## Mg4GeSiO8 [P3m1]
GGA-PBEsol results
remark: without LO-TO splitting
highest optical phonon frequency at Γ: 933 cm^-1

## Cd4SeTe3 [Cm], +2.4% biaxial strain in the (100) plane, other dimensions held
GGA-PBE results
direction-averaged hole mass mh (harmonic mean): 0.121 m_0
E_strain: 9.532 meV/atom
⟨σ∥⟩ (tension positive): 1.870 GPa

## NbWSe4 [P-3m1]
optB88-vdW results
remark: doubtful: it includes the strain energy of another functional's geometry
formation energy: -0.67 eV per atom

## Hf-Au compound HfAu2 [No. 139], at 8 GPa
MACE-MPA-0 (machine-learned potential) results
cell volume per atom: 17.8 Å³/atom

## Hg2PCl [No. 160], on the lattice of Hg2AsCl
PW91 results
density of electronic states g(E) within roughly 0.2 eV on either side of the Fermi level: 0.117 states/eV per atom

## InAl2N3 (indium aluminum nitride) [No. 36], +1.5% uniaxial strain along [001], other dimensions held
GGA-PBEsol results
remark: doubtful
direction-averaged hole mass mh (harmonic mean): 0.655 m_0

## Li2HgPb [P63/mmc]
WC results
remark: doubtful: differences from other cells or methods may come from unequal k-meshes, smearings or other settings; without LO-TO splitting
highest optical phonon frequency at Γ: 389 cm^-1

## ZrMnSi2 (zirconium manganese silicide) [No. 31]
PET-OMat-S (machine-learned potential) results
polycrystalline shear modulus in the Voigt-Reuss-Hill approximation: 81.57 GPa
E_VRH: 204.1 GPa

## GeHfO4 [No. 65]
MACE-MPA-0+D3(BJ) (machine-learned potential) results
polycrystalline shear modulus in the Voigt-Reuss-Hill approximation: 105.4 GPa
E_VRH: 269.4 GPa
Poisson's ratio (Hill): 0.278
polycrystalline longitudinal sound velocity: 6.583 km s⁻¹
transverse sound velocity vt of the polycrystalline aggregate: 3.649 km s⁻¹
Debye temperature from elastic wave velocities: 543.8 K

## KBiTi2O6 (potassium bismuth titanium oxide) [No. 25], at 7.5 GPa
MACE-MPA-0 (machine-learned potential) results
cell volume per atom: 12.0 Å³/atom

## ordered CdS0.25Se0.5Te0.25 [No. 156], -1% biaxial strain in the (0001) plane
GGA-PBE results
cell volume per atom: 29.8 Å³/atom

## ThTe2 (thorium telluride) [No. 62]
HSE results
calculated E_gap: 0.61 eV